First-principles data

- trigonal ZrHfCS (#164), neutral native C interstitial (C_i), 32-atom supercell: r2SCAN electronic DOS in a window of about ±0.4 eV centered on the Fermi energy 0.240 states/eV per atom
- monoclinic PtBr3 (#15): PBEsol electron effective mass 0.46 m₀
- tetragonal K2TeCl4I2 (#139): WC volume per atom 33.8 A^3/atom
- AlHf2B6, (10-10) surface slab, thickness ≈ 9 Å, indexed as {11-20} in the underlying hexagonal cell: r2SCAN calculated electronic band gap 0.00 eV